Calculated properties

Calculations on Ti at the Σ27 (115)[1-10] symmetric tilt grain boundary of fcc Cu (on Cu sites, solute coverage 1.0 atoms/nm²) with r²SCAN (remark: may depend on the cell's size) yield a shortest Ti-Cu distance of 2.55 Å, a Bader charge of the Ti solute of 1.41 e and an expansion normal to the boundary, relative to the clean one of 0.03 Å.